Computed values

DFT-HSE06 run on Al1 Au1 V1 (P63/mmc) (remark: not the ground state) finished: net moment = 0.89 μB/atom
DFT-r2SCAN run on LiRuP2O6 (R3) finished: net moment = 0.10 μB/atom